| compound | symmetry | system | theory | remark | result |
|---|---|---|---|---|---|
| Pt2S3Se | P2/m | sheet, 1 layer | optB88-vdW | - | calculated lowest direct band-gap energy E_dir 1.819 eV |
| orthorhombic LaPSe | No. 62 | - | PET-OMAD-S (machine-learned potential) | - | average volume per atom 23.6 Å^3/atom |
| rhombohedral W₂V₆TiTa₃ | No. 160 | - | r2SCAN meta-GGA | - | electronic DOS in a window of about ±0.4 eV centered on the Fermi energy 1.071 states/eV per atom; ΔE_mix vs. R-3m Ta₂V₃W and R-3m Ti₂V₃W 1.891 meV per atom |
| monoclinic AlNi₂B₂ | No. 10 | - | DFT (PBEsol) | - | average volume per atom 9.1 Å^3/atom |
| tetragonal ordered GaP₀.₂As₀.₈ | No. 119 | - | DFT (PBEsol) | without LO-TO splitting | highest-frequency Γ mode without LO–TO splitting 349 cm-1 |
| Ni₂PdCoFe₂ | - | (100) thin film, around 11 Å in thickness, indices relative to the ordered structure's axes, outermost Ni exchanged for Au | r2SCAN meta-GGA | - | work function φ 4.50 eV |
| CoVO4 | C2/m | (100) surface, 5.5 Å film | HSE06 hybrid DFT | - | calculated energy band gap 3.32 eV |
| orthorhombic AlGaBAs₃ (100) surface | No. 44 | thickness t = 11.3 Å | r2SCAN meta-GGA | - | surface energy per unit area 0.73 J/m² |